Computed values

wurtzite AlN alloyed with Li and Ti at 4.17% and 8.33% of the cation sites, respectively, stress-free, one quasi-random Al42Ti4Li2N48 cell, uniform polarization reversal through the layered hexagonal structure by r²SCAN+rVV10 (remark: not checked against measurements) -> ferroelectric switching barrier 150.6 meV per formula unit, E_reversed − E_initial (dopants fixed in place) -5.0 meV per formula unit, half the switched polarization along c 131.1 μC/cm²
polar orthorhombic (Pca21) ZrO2, stress-free, lowest unconstrained path found for polarization reversal in 32 formula units by DFT (PBEsol) (remark: not checked against measurements; its saddle is one of uniform reversal) -> ferroelectric switching barrier 41.6 meV per formula unit
wurtzite GaN with 18.8% Be on the cation sublattice compensated by V_N on 6.25% of N sites, stress-free, one quasi-random Ga39Be9N45 cell, lowest unconstrained path found for polarization reversal in 48 formula units by r²SCAN+rVV10 (remark: not checked against measurements) -> ferroelectric switching barrier 100.3 meV per formula unit
Ga–Sc co-doped polar o-phase ZrO2 (Pca2_1) with Ga on 3.12% and Sc on 3.12% of cation sites, compensated by vacancies on 1.56% of O sites, stress-free, one quasi-random Zr30GaScO63 cell, uniform polarization reversal with the polar and spacer layers swapping roles by DFT-LDA (remark: not checked against measurements) -> ferroelectric switching barrier 35.9 meV per formula unit, E_reversed − E_initial (dopants fixed in place) 22.5 meV per formula unit, half the switched polarization along c 50.1 μC/cm²
Pca21-phase HfO2 in which Ce fills adjacent cation planes normal to b in turn, on 6.25% of the cation sites, stress-free, Hf30Ce2O64 cell, uniform polarization reversal through the tetragonal structure by r²SCAN+rVV10 (remark: not checked against measurements) -> ferroelectric switching barrier 74.4 meV per formula unit, E_reversed − E_initial (dopants fixed in place) -0.1 meV per formula unit, half the switched polarization along c 52.0 μC/cm²
wurtzite GaN with 8.33% La on the cation sublattice, (0001) film at 0% biaxial strain, one quasi-random Ga44La4N48 cell, uniform polarization reversal through the layered hexagonal structure by HSE06 on r²SCAN+rVV10 geometries (remark: not checked against measurements) -> ferroelectric switching barrier 501.0 meV per formula unit
ZrO2:(Lu,Ta) in the polar Pca2₁ phase, on 3.12% and 3.12% of cation sites respectively, stress-free, one quasi-random Zr30LuTaO64 cell, uniform polarization reversal through the tetragonal structure by r2SCAN meta-GGA (remark: not checked against measurements) -> ferroelectric switching barrier 39.5 meV per formula unit, E_reversed − E_initial (dopants fixed in place) -1.3 meV per formula unit, half the switched polarization along c 51.5 μC/cm²
Pca2₁ ZrO2 with 6.25% Ge on the cation sites, (111) film at +1% biaxial strain, one quasi-random Zr30Ge2O64 cell, uniform polarization reversal through the tetragonal structure by DFT (PBEsol) (remark: not checked against measurements) -> ferroelectric switching barrier 21.8 meV per formula unit, E_reversed − E_initial (dopants fixed in place) 14.1 meV per formula unit, half the switched polarization along c 42.4 μC/cm²
polar orthorhombic (Pca21) ZrO2 with Y on 6.25% of the cation sites, compensating vacancies on 1.56% of the O sites and uncompensated vacancies on 1.56% of the O sites, stress-free, one quasi-random Zr30Y2O62 cell, uniform polarization reversal through the tetragonal structure by r2SCAN meta-GGA (remark: not checked against measurements) -> ferroelectric switching barrier 36.9 meV per formula unit, E_reversed − E_initial (dopants fixed in place) 21.5 meV per formula unit, half the switched polarization along c 46.3 μC/cm²
Y–Ge co-doped polar o-phase ZrO2 (Pca2_1) with Y on 6.25% and Ge on 3.12% of cation sites, compensated by vacancies on 1.56% of O sites, stress-free, one quasi-random Zr29Y2GeO63 cell, uniform polarization reversal with oxygen crossing the cation planes, through Pbcm by r2SCAN meta-GGA (remark: not checked against measurements) -> ferroelectric switching barrier 137.5 meV per formula unit, E_reversed − E_initial (dopants fixed in place) 7.9 meV per formula unit, half the switched polarization along c 71.1 μC/cm²
wurtzite AlN alloyed with Ca and Zr at 8.33% and 8.33% of the cation sites, respectively, stress-free, one quasi-random Al40Ca4Zr4N48 cell, lowest unconstrained path found for polarization reversal in 48 formula units by HSE06 on r²SCAN+rVV10 geometries (remark: not checked against measurements) -> ferroelectric switching barrier 67.7 meV per formula unit
wurtzite Ga0.75Sc0.25N with 4.17% B on the cation sublattice, stress-free, one quasi-random Ga34Sc12B2N48 cell, lowest unconstrained path found for polarization reversal in 48 formula units by DFT (PBEsol) (remark: not checked against measurements) -> ferroelectric switching barrier 80.9 meV per formula unit
wurtzite AlN with In on 25% of the cation sites, with the dopants filling whole columns along c, stress-free, Al36In12N48 cell, uniform polarization reversal through the layered hexagonal structure by HSE06 on r²SCAN+rVV10 geometries (remark: not checked against measurements) -> ferroelectric switching barrier 360.9 meV per formula unit
polar Pca2₁ phase of HfO2 with 3.12 cat.% Ca and compensating vacancies on 1.56% of O sites, (001) film at +2% biaxial strain, one quasi-random Hf31CaO63 cell, uniform polarization reversal through the tetragonal structure by HSE06 on r²SCAN+rVV10 geometries (remark: not checked against measurements; the tetragonal structure is no minimum here, so the path may pass by others) -> ferroelectric switching barrier 57.9 meV per formula unit
Hf0.5Zr0.5O2:(Lu,Nb) in the polar Pca2₁ phase, on 12.5% and 12.5% of cation sites respectively, stress-free, one quasi-random Hf12Zr12Lu4Nb4O64 cell, uniform polarization reversal with the polar and spacer layers swapping roles by r2SCAN meta-GGA (remark: not checked against measurements; another path to the same state is lower) -> ferroelectric switching barrier 48.8 meV per formula unit
polar orthorhombic (Pca21) Hf0.5Zr0.5O2 with Al on 6.25% of the cation sites and compensating vacancies on 1.56% of the O sites, stress-free, one quasi-random Hf15Zr15Al2O63 cell, uniform polarization reversal with oxygen crossing the cation planes, through Pbcm by DFT-LDA (remark: not checked against measurements) -> ferroelectric switching barrier 136.0 meV per formula unit, E_reversed − E_initial (dopants fixed in place) 11.5 meV per formula unit, half the switched polarization along c 71.3 μC/cm²
Al–Sc co-doped polar o-phase ZrO2 (Pca2_1) with Al on 3.12% and Sc on 3.12% of cation sites, compensated by vacancies on 1.56% of O sites, stress-free, one quasi-random Zr30AlScO63 cell, uniform polarization reversal through the tetragonal structure by HSE06 on r²SCAN+rVV10 geometries (remark: not checked against measurements) -> ferroelectric switching barrier 37.7 meV per formula unit
wurtzite AlN with 8.33% Gd on the cation sublattice, stress-free, one quasi-random Al44Gd4N48 cell, lowest unconstrained path found for polarization reversal in 48 formula units by r2SCAN meta-GGA (remark: not checked against measurements) -> ferroelectric switching barrier 68.2 meV per formula unit
polar orthorhombic (Pca21) Hf0.5Zr0.5O2 with Gd on 6.25% of the cation sites and compensating vacancies on 1.56% of the O sites, (001) film at 0% biaxial strain, one quasi-random Hf15Zr15Gd2O63 cell, uniform polarization reversal through the tetragonal structure by r²SCAN+rVV10 (remark: not checked against measurements) -> ferroelectric switching barrier 50.0 meV per formula unit, E_reversed − E_initial (dopants fixed in place) 21.7 meV per formula unit, half the switched polarization along c 48.5 μC/cm²
polar Pca2₁ phase of HfO2 with 3.12 cat.% Ba and compensating vacancies on 1.56% of O sites, (111) film at 0% biaxial strain, one quasi-random Hf31BaO63 cell, uniform polarization reversal through the tetragonal structure by DFT-LDA (remark: not checked against measurements; the tetragonal structure is distorted) -> ferroelectric switching barrier 74.7 meV per formula unit, E_reversed − E_initial (dopants fixed in place) 51.7 meV per formula unit, half the switched polarization along c 51.6 μC/cm²
wurtzite GaN alloyed with Ca and Si at 8.33% and 8.33% of the cation sites, respectively, stress-free, one quasi-random Ga40Ca4Si4N48 cell, lowest unconstrained path found for polarization reversal in 48 formula units by DFT-LDA (remark: not checked against measurements) -> ferroelectric switching barrier 96.1 meV per formula unit
wurtzite Al0.83Sc0.17N with 16.7% Lu on the cation sublattice, stress-free, one quasi-random Al32Sc8Lu8N48 cell, uniform polarization reversal through the layered hexagonal structure by DFT-LDA (remark: not checked against measurements) -> ferroelectric switching barrier 84.4 meV per formula unit, E_reversed − E_initial (dopants fixed in place) -6.4 meV per formula unit, half the switched polarization along c 109.1 μC/cm²
polar Pca2₁ phase of ZrO2 with 6.25 cat.% Gd and compensating vacancies on 1.56% of O sites, (001) film at +3% biaxial strain, one quasi-random Zr30Gd2O63 cell, uniform polarization reversal through the tetragonal structure by HSE06 on r²SCAN+rVV10 geometries (remark: not checked against measurements; the path passes a structure below both polar states; the tetragonal structure is no minimum here, so the path may pass by others) -> ferroelectric switching barrier 5.8 meV per formula unit
polar Pca2₁ phase of ZrO2 with 3.12 cat.% Ca and compensating vacancies on 1.56% of O sites, (001) film at +1% biaxial strain, one quasi-random Zr31CaO63 cell, uniform polarization reversal with oxygen crossing the cation planes, through Pbcm by DFT (PBEsol) (remark: not checked against measurements) -> ferroelectric switching barrier 139.0 meV per formula unit, E_reversed − E_initial (dopants fixed in place) -0.1 meV per formula unit, half the switched polarization along c 66.2 μC/cm²
wurtzite Al0.67Sc0.33N with Mg on 2.08% of the cation sites and Hf on 2.08% of the cation sites, stress-free, one quasi-random Al30Sc16HfMgN48 cell, lowest unconstrained path found for polarization reversal in 48 formula units by HSE06 on r²SCAN+rVV10 geometries (remark: not checked against measurements) -> ferroelectric switching barrier 60.6 meV per formula unit
polar orthorhombic (Pca21) HfO2 with Sc on 6.25% of the cation sites and F on 3.12% of the anion sites, stress-free, one quasi-random Hf30Sc2O62F2 cell, uniform polarization reversal with the polar and spacer layers swapping roles by HSE06 on r²SCAN+rVV10 geometries (remark: not checked against measurements; may be too low, as this method's own top may lie elsewhere; another path to the same state is lower) -> ferroelectric switching barrier 61.5 meV per formula unit
wurtzite AlN with 8.33% B on the cation sublattice, (0001) film at +2% biaxial strain, one quasi-random Al44B4N48 cell, lowest unconstrained path found for polarization reversal in 48 formula units by r2SCAN meta-GGA (remark: not checked against measurements) -> ferroelectric switching barrier 74.9 meV per formula unit
w-AlN:B with B at 25% of cation sites, filling adjacent (0001) cation layers successively, stress-free, Al36B12N48 cell, uniform polarization reversal through the layered hexagonal structure by DFT (PBEsol) (remark: not checked against measurements) -> ferroelectric switching barrier 503.7 meV per formula unit, E_reversed − E_initial (dopants fixed in place) -0.1 meV per formula unit
polar orthorhombic (Pca21) HfO2 with Al on 3.12% of the cation sites and Ta on 3.12% of the cation sites, stress-free, one quasi-random Hf30AlTaO64 cell, uniform polarization reversal with the polar and spacer layers swapping roles by HSE06 on r²SCAN+rVV10 geometries (remark: not checked against measurements; may be too low, as this method's own top may lie elsewhere) -> ferroelectric switching barrier 25.6 meV per formula unit
polar Pca2₁ phase of ZrO2 with 3.12 cat.% Mg and compensating vacancies on 1.56% of O sites, (001) film at -1% biaxial strain, one quasi-random Zr31MgO63 cell, uniform polarization reversal with oxygen crossing the cation planes, through Pbcm by r²SCAN+rVV10 (remark: not checked against measurements) -> ferroelectric switching barrier 123.6 meV per formula unit, E_reversed − E_initial (dopants fixed in place) 0.0 meV per formula unit, half the switched polarization along c 64.7 μC/cm²
Pca2₁ ZrO2 with 6.25% Ce on the cation sites, (001) film at -3% biaxial strain, one quasi-random Zr30Ce2O64 cell, uniform polarization reversal through the tetragonal structure by r2SCAN meta-GGA (remark: not checked against measurements) -> ferroelectric switching barrier 36.3 meV per formula unit, E_reversed − E_initial (dopants fixed in place) 2.9 meV per formula unit, half the switched polarization along c 59.3 μC/cm²
wurtzite Al0.67Sc0.33N with 12.5% Y on the cation sublattice, stress-free, one quasi-random Al26Sc16Y6N48 cell, uniform polarization reversal through the layered hexagonal structure by DFT (PBEsol) (remark: not checked against measurements) -> ferroelectric switching barrier 59.9 meV per formula unit, E_reversed − E_initial (dopants fixed in place) 7.3 meV per formula unit